Relaxed structures from a DFT study of atomic N adsorbed on Mo(110) precovered with 1.8 CH2CHCHCH2 per nm²

They can include metastable forms and reference structures, such as a clean host or a free molecule. Learned potentials proposed many of the starting structures, and made any amorphous part.

A slab (C8H12Mo64N), relaxed in rev-vdW-DF2 with the first 32 atoms held:
85
Lattice="10.9074 0 0 -3.6358 10.2836 0 0 0 22.5" pbc="T T F"
Mo 0 0 6
Mo 2.727 0 6
Mo 5.454 0 6
Mo 8.181 0 6
Mo -0.909 2.571 6
Mo 1.818 2.571 6
Mo 4.545 2.571 6
Mo 7.272 2.571 6
Mo -1.818 5.142 6
Mo 0.909 5.142 6
Mo 3.636 5.142 6
Mo 6.363 5.142 6
Mo -2.727 7.713 6
Mo 0 7.713 6
Mo 2.727 7.713 6
Mo 5.454 7.713 6
Mo 0.909 1.285 8.226
Mo 3.636 1.285 8.226
Mo 6.363 1.285 8.226
Mo 9.089 1.285 8.226
Mo 0 3.856 8.226
Mo 2.727 3.856 8.226
Mo 5.454 3.856 8.226
Mo 8.181 3.856 8.226
Mo -0.909 6.427 8.226
Mo 1.818 6.427 8.226
Mo 4.545 6.427 8.226
Mo 7.272 6.427 8.226
Mo -1.818 8.998 8.226
Mo 0.909 8.998 8.226
Mo 3.636 8.998 8.226
Mo 6.363 8.998 8.226
Mo 6.38 5.159 10.439
Mo 0.014 7.74 10.431
Mo 2.751 7.699 10.449
Mo 5.46 7.695 10.44
Mo -0.001 0.001 10.465
Mo 2.696 0.019 10.462
Mo 8.162 0.001 10.492
Mo -0.889 2.564 10.474
Mo 1.808 2.59 10.46
Mo 4.555 2.551 10.476
Mo 7.255 2.575 10.451
Mo -1.789 5.116 10.456
Mo 0.926 5.146 10.462
Mo 3.664 5.126 10.478
Mo -2.722 7.707 10.495
Mo 1.823 10.272 10.472
Mo 0.962 8.941 12.545
Mo 3.588 1.245 12.584
Mo 8.985 1.272 12.609
Mo 8.206 3.814 12.574
Mo 1.888 6.383 12.579
Mo 7.306 6.421 12.606
Mo -1.779 8.935 12.614
Mo 3.638 8.955 12.587
Mo 0.869 1.24 12.692
Mo 2.72 3.832 12.656
Mo -0.028 3.876 12.741
Mo 5.459 3.855 12.692
Mo -0.894 6.433 12.683
Mo 4.524 6.414 12.654
Mo 6.378 8.994 12.695
Mo 6.281 1.292 12.762
N 10.453 0.298 13.77
C 4.904 1.222 14.592
C 4.463 3.723 14.599
C 9.558 3.812 14.593
C 5.037 5.077 14.603
C -1.79 6.311 14.64
C -1.232 7.674 14.607
H 3.775 1.129 14.686
H 8.434 3.735 14.703
C 5.384 2.592 14.767
C -0.858 5.181 14.754
H 4.272 5.87 14.81
H 3.378 3.583 14.854
H 8.055 6.172 14.939
H -1.991 8.452 14.854
H 5.338 0.451 15.239
H -0.907 3.026 15.217
H 5.933 5.235 15.218
H -0.301 7.842 15.165
H 6.25 2.754 15.421
H 0.042 5.341 15.358

A slab (C8H12Mo64N), relaxed in rev-vdW-DF2 with the first 32 atoms held:
85
Lattice="10.9074 0 0 -3.6358 10.2836 0 0 0 22.5" pbc="T T F"
Mo 0 0 6
Mo 2.727 0 6
Mo 5.454 0 6
Mo 8.181 0 6
Mo -0.909 2.571 6
Mo 1.818 2.571 6
Mo 4.545 2.571 6
Mo 7.272 2.571 6
Mo -1.818 5.142 6
Mo 0.909 5.142 6
Mo 3.636 5.142 6
Mo 6.363 5.142 6
Mo -2.727 7.713 6
Mo 0 7.713 6
Mo 2.727 7.713 6
Mo 5.454 7.713 6
Mo 0.909 1.285 8.226
Mo 3.636 1.285 8.226
Mo 6.363 1.285 8.226
Mo 9.089 1.285 8.226
Mo 0 3.856 8.226
Mo 2.727 3.856 8.226
Mo 5.454 3.856 8.226
Mo 8.181 3.856 8.226
Mo -0.909 6.427 8.226
Mo 1.818 6.427 8.226
Mo 4.545 6.427 8.226
Mo 7.272 6.427 8.226
Mo -1.818 8.998 8.226
Mo 0.909 8.998 8.226
Mo 3.636 8.998 8.226
Mo 6.363 8.998 8.226
Mo 0.001 0.001 10.411
Mo 1.834 2.593 10.424
Mo 3.64 5.148 10.44
Mo 5.433 7.683 10.44
Mo 2.708 0.013 10.472
Mo -0.89 2.557 10.471
Mo 4.567 2.563 10.462
Mo 7.296 2.552 10.474
Mo 6.367 5.132 10.471
Mo 9.08 5.128 10.472
Mo 0.894 5.16 10.462
Mo -0.026 7.729 10.474
Mo 2.717 7.713 10.472
Mo 8.16 7.727 10.479
Mo 1.808 10.269 10.472
Mo 4.566 10.269 10.478
Mo 9.248 1.227 12.617
Mo 3.686 1.333 12.638
Mo 5.394 3.845 12.616
Mo 0.029 3.919 12.637
Mo 2.746 3.883 12.569
Mo 8.241 3.856 12.617
Mo 1.828 6.366 12.617
Mo 4.502 6.367 12.612
Mo 6.243 8.828 12.639
Mo -1.925 9.128 12.617
Mo 0.888 9.055 12.617
Mo 6.455 1.29 12.677
Mo 1.032 1.458 12.66
Mo 7.252 6.321 12.701
Mo -0.935 6.515 12.678
Mo 3.543 8.944 12.702
N 7.267 10.276 13.533
C 5.207 2.008 14.471
C 0.161 5.577 14.47
C 7.864 5.179 14.631
C 2.262 9.137 14.63
H 4.247 1.487 14.762
H 5.129 3.072 14.803
H 8.457 4.228 14.752
H -0.009 4.498 14.76
H 1.191 5.858 14.803
H 1.168 9.381 14.751
C 6.772 -0.001 14.856
C 6.447 1.385 14.92
C -2.253 6.384 14.859
C -0.838 6.539 14.921
H 6.944 5.116 15.227
H 2.507 8.249 15.227
H 8.103 7.239 15.269
H 4.126 10.047 15.266
H 7.202 2.035 15.367
H -0.476 7.467 15.367

A slab (C8H12Mo64N), relaxed in rev-vdW-DF2 with the first 32 atoms held:
85
Lattice="10.9074 0 0 -3.6358 10.2836 0 0 0 22.5" pbc="T T F"
Mo 0 0 6
Mo 2.727 0 6
Mo 5.454 0 6
Mo 8.181 0 6
Mo -0.909 2.571 6
Mo 1.818 2.571 6
Mo 4.545 2.571 6
Mo 7.272 2.571 6
Mo -1.818 5.142 6
Mo 0.909 5.142 6
Mo 3.636 5.142 6
Mo 6.363 5.142 6
Mo -2.727 7.713 6
Mo 0 7.713 6
Mo 2.727 7.713 6
Mo 5.454 7.713 6
Mo 0.909 1.285 8.226
Mo 3.636 1.285 8.226
Mo 6.363 1.285 8.226
Mo 9.089 1.285 8.226
Mo 0 3.856 8.226
Mo 2.727 3.856 8.226
Mo 5.454 3.856 8.226
Mo 8.181 3.856 8.226
Mo -0.909 6.427 8.226
Mo 1.818 6.427 8.226
Mo 4.545 6.427 8.226
Mo 7.272 6.427 8.226
Mo -1.818 8.998 8.226
Mo 0.909 8.998 8.226
Mo 3.636 8.998 8.226
Mo 6.363 8.998 8.226
Mo 1.791 2.572 10.437
Mo 0.026 7.736 10.438
Mo 5.489 7.704 10.422
Mo 0.013 0.003 10.464
Mo 2.708 0.017 10.457
Mo 5.451 0.006 10.472
Mo -0.901 2.57 10.474
Mo 4.524 2.57 10.457
Mo 7.236 2.576 10.466
Mo -1.807 5.123 10.464
Mo 3.657 5.146 10.467
Mo 0.914 5.16 10.466
Mo 6.364 5.159 10.456
Mo -2.713 7.707 10.494
Mo 2.753 7.703 10.478
Mo 4.549 10.271 10.474
Mo 3.647 1.284 12.639
Mo 6.372 1.276 12.632
Mo 9.009 1.285 12.614
Mo 2.625 3.839 12.558
Mo 8.155 3.831 12.596
Mo 7.254 6.425 12.648
Mo -1.755 8.944 12.619
Mo 0.96 8.995 12.582
Mo 3.634 9.016 12.584
Mo 0.893 1.234 12.675
Mo 5.419 3.812 12.716
Mo -0.07 3.885 12.725
Mo -0.89 6.44 12.692
Mo 4.544 6.416 12.663
Mo 1.892 6.484 12.675
Mo 6.373 8.982 12.69
N 10.461 0.301 13.752
C 5.063 2.257 14.445
C 3.856 4.425 14.436
H 2.899 3.767 14.526
C 9.497 3.802 14.581
C 3.546 5.871 14.606
C -1.874 6.302 14.604
C -1.305 7.661 14.619
H 4.068 1.72 14.656
H 8.375 3.69 14.706
C -0.943 5.177 14.756
C 5.017 3.678 14.862
H 2.477 6.032 14.897
H 7.952 6.157 14.869
H -2.064 8.444 14.851
H 5.859 1.679 14.964
H -0.945 3.021 15.196
H -0.393 7.812 15.211
H 4.161 6.446 15.32
H -0.07 5.346 15.397
H 5.73 4.076 15.589

A slab (C8H12Mo64N), relaxed in rev-vdW-DF2 with the first 32 atoms held:
85
Lattice="10.9074 0 0 -3.6358 10.2836 0 0 0 22.5" pbc="T T F"
Mo 0 0 6
Mo 2.727 0 6
Mo 5.454 0 6
Mo 8.181 0 6
Mo -0.909 2.571 6
Mo 1.818 2.571 6
Mo 4.545 2.571 6
Mo 7.272 2.571 6
Mo -1.818 5.142 6
Mo 0.909 5.142 6
Mo 3.636 5.142 6
Mo 6.363 5.142 6
Mo -2.727 7.713 6
Mo 0 7.713 6
Mo 2.727 7.713 6
Mo 5.454 7.713 6
Mo 0.909 1.285 8.226
Mo 3.636 1.285 8.226
Mo 6.363 1.285 8.226
Mo 9.089 1.285 8.226
Mo 0 3.856 8.226
Mo 2.727 3.856 8.226
Mo 5.454 3.856 8.226
Mo 8.181 3.856 8.226
Mo -0.909 6.427 8.226
Mo 1.818 6.427 8.226
Mo 4.545 6.427 8.226
Mo 7.272 6.427 8.226
Mo -1.818 8.998 8.226
Mo 0.909 8.998 8.226
Mo 3.636 8.998 8.226
Mo 6.363 8.998 8.226
Mo 8.189 0.013 10.437
Mo 7.257 2.549 10.419
Mo 3.653 5.161 10.438
Mo 0.017 7.734 10.434
Mo 2.711 7.707 10.437
Mo 2.723 -0.001 10.473
Mo 5.443 0.001 10.485
Mo -0.911 2.582 10.471
Mo 1.786 2.582 10.477
Mo 4.531 2.581 10.478
Mo -1.792 5.126 10.473
Mo 0.918 5.149 10.475
Mo 6.383 5.124 10.467
Mo -2.71 7.707 10.481
Mo 5.448 7.719 10.498
Mo 7.267 10.264 10.469
Mo 0.878 1.254 12.605
Mo 6.327 1.28 12.63
Mo 9.024 1.262 12.568
Mo 5.485 3.793 12.622
Mo 4.619 6.411 12.586
Mo 1.796 6.495 12.581
Mo 6.423 8.919 12.645
Mo -1.798 8.976 12.617
Mo 0.89 9.034 12.64
Mo 3.635 1.288 12.663
Mo 2.734 3.875 12.685
Mo 8.167 3.853 12.656
Mo -0.91 6.422 12.67
Mo 7.246 6.454 12.675
Mo 3.658 8.969 12.7
Mo 0.079 3.777 12.798
N 8.832 5.303 13.768
C 7.703 0.335 14.443
C 2.276 8.09 14.466
C 0.487 2.505 14.626
C 2.983 2.936 14.603
C 4.06 3.938 14.574
H 8.531 1.065 14.681
H 0.775 1.41 14.722
H 1.862 7.066 14.7
C 3.738 8.074 14.712
C 4.571 9.246 14.688
C 1.612 3.42 14.791
H 5.071 3.492 14.773
H 3.223 1.871 14.867
H 6.816 0.665 15.028
H 1.666 8.821 15.04
H 5.622 9.129 15.02
H 4.205 7.136 15.054
H 3.92 4.836 15.191
H -0.39 2.672 15.264
H 1.474 4.298 15.434
